Within ωB97X-D3(BJ), the saddle point for the gas-phase RhCl(CO)2 + Si2H6 → RhH(CO)2 + SiH3SiH2Cl ligand-exchange reaction (2-step reaction in the singlet state, step 2) is found to have a r(Rh–Cl) of the scissile bond of 2.36 Å, a MBO of the Rh–Cl bond that breaks in the reaction of 0.49, a r(Si–H) of the scissile bond of 2.51 Å, a MBO of the Si–H bond that breaks in the reaction of 0.07, a Rh–H distance (bond formed in the reaction) of 1.59 Å and a bond order (Mayer) of the Rh–H bond formed on going from reactants to products of 0.80.
the reaction Mo(NH2)Br4* → Mo(NH2)Br3* + Br* on Mo/N-terminated β-Mo2N(001) was studied in rev-vdW-DF2 (remark: this method puts whole depositions too far uphill), where its reaction energy E_rxn, non-interacting separate adsorbates equals -0.92 eV.
Within harmonic transition-state theory on RPBE//rev-vdW-DF2, the reaction Mo(CH2CHCH2)Cp(CO)2* → Mo(CH2CHCH2)(CO)2* + (Cp)* on Mo(110) precovered with 4.6 NH per nm² (cell cross-section 1.75 nm^2) (remark: a lower path may have been missed; only an estimate, as no saddle converged; may be too fast, as any rise to the separated fragments isn't counted; DFT didn't follow the whole path) is found to have a decadic logarithm of the forward rate coefficient in s⁻¹ at 200 °C of -11.9, a decadic logarithm of the forward rate coefficient in s⁻¹ at 300 °C of -7.5, a decadic logarithm of the forward rate coefficient in s⁻¹ at 400 °C of -4.5 and a log10 of the reactive uptake coefficient at 300 °C, excluding site blocking by the layer of -11.8.
the K–Hf pair (neutral atoms, isolated) (lowest electronic state found, relative to the separated-atom limit) was studied in scalar-relativistic PBE0 (remark: not checked against measurements), where its pair interaction energy at an interatomic distance of 0.7 Å equals 585.1 eV, its pair interaction energy at an interatomic distance of 0.8 Å equals 356.6 eV and its pair interaction energy at an interatomic distance of 0.9 Å equals 222.4 eV.